| compound | symmetry | case | expt. | functional | remark | result |
|---|---|---|---|---|---|---|
| CuO2Sn | #99 | free-standing 2D crystal, layer count 4 | - | PBE+D3 | doubtful | vacuum work function 5.23 eV |
| full-Heusler MnRh2Ti | - | neutral Rh vacancy defect (Vac_Rh), 32 atoms/cell | - | PBEsol | - | D(E) averaged from about 0.4 eV below to about 0.4 eV above E_F 0.523 states/eV per atom; near-E_F spin polarization 9.78 %; net spin magnetic moment per cell 36.34 μB; maximum atom-resolved spin moment 3.650 μB |
| NbO8ScTaY | #3 | - | - | MACE-MPA-0 (machine-learned potential) | - | atomic volume 12.6 Å³ per atom |
| SnHfO3 | R-3 | sheet, 1 layer | - | PBEsol | - | electron affinity 1.91 eV |
| Hf3SSe7Zr | #8 | - | - | PET-MAD-S 1.6+D3(BJ) (machine-learned potential) | - | Voigt–Reuss–Hill shear modulus 21.70 GPa; polycrystalline Young's modulus (Hill) 53.21 GPa |
| BrClOV | #44 | free-standing 2D crystal, number of layers: 1 | - | PBE+D3(BJ) | - | cleavage energy 0.27 J/m^2 |
| AgK2S4Ta (0 1 0) | #70 | d_slab = 13.5 Å | - | LDA | - | VBM depth below vacuum 5.13 eV |
| BiCdClO2 | #11 | free-standing 2D crystal, layer count 2 | - | PBE+D3 | - | cleavage energy 0.94 J/m^2 |
| fcc Co (1 1 1) | - | d_slab = 8.1 Å | Co (fcc, Fm-3m): work function = 5 eV | PBE | - | vacuum work function 5.02 eV |
| ordered GeS0.5Te0.5 | #8 | - | - | PBE | - | atomic volume 24.6 Å³ per atom |
| Ge3Ni3PdSi | #6 | - | - | optB86b-vdW | doubtful: it includes the strain energy of another functional's geometry | formation enthalpy -0.37 eV per atom |
| α-Ge3N4 | - | neutral H in an interstitial position (H_i), 28-site supercell, μ_N at the N-rich limit | - | LDA | doubtful: it includes the strain energy of another functional's geometry | defect formation enthalpy ΔH_f 1.26 eV |
| Ag2GeS3 | #8 | neutral Ge vacancy defect (Vac_Ge), pure-element reservoirs, 36-atom supercell | - | PBEsol | - | defect formation enthalpy ΔH_f 2.31 eV |
| GeO12Si4Sn | #5 | - | - | rigid-ion Morse (force field) | - | atomic volume 14.3 Å³ per atom |
| O6Si2Ti (0 0 1) | #15 | d_slab = 10.1 Å | - | WC | - | vacuum work function 6.94 eV |
| ordered Sn0.25Si0.75 | #187 | neutral Sn vacancy defect (Vac_Sn), 32 atoms/cell | - | LDA | - | D(E) averaged from about 0.4 eV below to about 0.4 eV above E_F 0.167 states/eV per atom |
| Al3CoCuIr | #99 | neutral Cu vacancy defect (Vac_Cu), pure-element reservoirs, 24-atom supercell | - | MACE-MPA-0 (machine-learned potential) | - | defect formation enthalpy ΔH_f 0.47 eV |
| Al2GaIn3O12Zn3 | #8 | - | - | PBE | - | calculated E_gap 1.61 eV |
| MgPbSSe (11-20) | #160 | d_slab = 8.1 Å | - | revPBE | - | VBM depth below vacuum 5.08 eV |
| rocksalt CTi | - | B on the C site (B_C), site fraction 1/16 | - | r2SCAN | - | D(E) averaged from about 0.4 eV below to about 0.4 eV above E_F 0.156 states/eV per atom |
| Na3Sn | I4/mmm | Bi substituting for Sn, 1 in 8 | - | PET-OMat-S (machine-learned potential) | - | substitution energy -0.63 eV |
| HfTiSi2 | Pmc21 | - | - | PBE | - | atomic volume 16.1 Å³ per atom |
| zincblende InN (1 1 0) | - | d_slab = 10.6 Å | - | LDA | - | surface energy per unit area 1.64 J/m^2 |
| ordered Sn0.5Si0.5O2 | #65 | In on the Sn site (In_Sn), site fraction 1/4 | - | PET-OMAD-S (machine-learned potential) | - | substitution energy 2.01 eV |
| FeLiP (1 0 0) | #129 | d_slab = 3.6 Å | - | PBE | doubtful: it includes the strain energy of another functional's geometry | surface energy per unit area 1.58 J/m^2 |
| ZnO | P42/mnm | - | ZnO (P63mc): band gap = 3.3 eV (298 K) | HSE06@PBE | - | calculated E_gap 2.59 eV |
| ordered MoSe1.25S0.75 | #8 | free-standing 2D crystal, number of layers: 1 | - | LDA | doubtful | VBM depth below vacuum 5.86 eV |
| ordered In0.125Ga0.875As | #1 | neutral Ga vacancy defect (Vac_Ga) (site 3 of 7), 32 atoms/cell | - | PBEsol | doubtful | net spin magnetic moment per cell 0.307 μB; maximum atom-resolved spin moment 0.051 μB |
| AlN3Sc2 | - | (001) slab, ~13 Å thick, outermost Sc replaced by In | - | AM05 | - | calculated E_g (direct) 0.423 eV |
| Cd5Se4Te | Cm | Bi substituting for Cd (next to 4 Se), 1 in 15 | - | r2SCAN | doubtful: it includes the strain energy of another functional's geometry | substitution energy 2.29 eV |
| BaCd4P4Sr | #12 | neutral Cu in an interstitial position (Cu_i), pure-element reservoirs, 30-atom supercell | - | PBE | doubtful: it includes the strain energy of another functional's geometry | defect formation enthalpy ΔH_f 1.69 eV |
| rock-salt MgS | Fm-3m | neutral O interstitial, 32-atom cell, Mg-rich | - | PBE+D3 | doubtful: it includes the strain energy of another functional's geometry | defect formation enthalpy ΔH_f -0.65 eV |